DFT results

VCr2 (0 0 1) surface (I4/mmm), 12.9 Å thick film by LDA → electron work function 4.00 eV
Yb3InC (Pm-3m), silicon on the carbon site, on 1 of 7 sublattice sites by GGA-PBEsol → density of states within about 0.4 eV of the Fermi energy 5.477 states/eV per atom
Cs2MnCl6 (Fm-3m), (110) surface, 3.6 Å film by GGA-PBEsol → electron affinity (EA) 4.85 eV
Pd4CuSn (C2/m), neutral Cu vacancy, 36-atom cell, from the pure elements by r²SCAN → defect formation energy 1.00 eV
BaZnOS (P3m1) by r²SCAN → unit-cell parameter a 4.021 Å, cell parameter along the c axis 6.125 Å
Fe3Co3Ni (11-20) surface (R3m), 3.7 Å thick film by r²SCAN → density of states within about 0.2 eV of the Fermi energy 0.666 states/eV per atom, spin polarisation in the vicinity of the Fermi level -55.08 %, largest atomic spin magnetic moment 3.183 μB
Co2PtNiAl2 (1 1 0) surface (P4mm), 3.9 Å thick film by PBEsol+DMFT → long-time d-shell moment in the paramagnet (maximum over sites) 1.080 μB, largest instantaneous d-shell magnetic moment 1.658 μB, quasiparticle mass enhancement 2.939
YAlSi2 (P-3m1), neutral Si vacancy (3-fold site), 32-atom cell by r²SCAN → average outward movement of the atoms coordinating the defect site -0.101 Å, maximum host-atom displacement 0.101 Å